Computed values

Formula & Symmetry & Method & Magnetization M [Bohr magnetons per atom] \\
\hline
Ta2Mo3B4 & P-6m2 & PBE & 0.00 \\
rhombohedral NbNaN$_{2}$ & R$\bar{3}$m & r2SCAN & 0.00 \\
cubic ZnTi$_{3}$C & Pm$\bar{3}$m & r2SCAN & 0.00 \\
orthorhombic HgPbTl$_{2}$Se$_{4}$ & I222 & r²SCAN+rVV10 & 0.00 \\
H30Si14C6O25 & R-3 & r2SCAN & 0.00 \\
monoclinic FeKBO$_{4}$ & P2$_{1}$/c & r²SCAN+U & 0.00 \\
orthorhombic germanium tetrahydride & P2$_{1}$2$_{1}$2$_{1}$ & r²SCAN+rVV10 & 0.00 \\
orthorhombic Rh$_{8}$Y$_{3}$B$_{6}$ & Fmmm & r2SCAN & 0.00 \\
CsTi3Bi5 & P6/mmm & PBEsol & 0.00 \\
orthorhombic ZrAc$_{2}$SeS$_{4}$ & Pmc2$_{1}$ & r²SCAN+rVV10 & 0.00 \\
rhombohedral Hf$_{3}$Se & R3m & r2SCAN & 0.00 \\
orthorhombic Be$_{4}$CaBaN$_{4}$ & Cccm & r²SCAN+rVV10 & 0.00 \\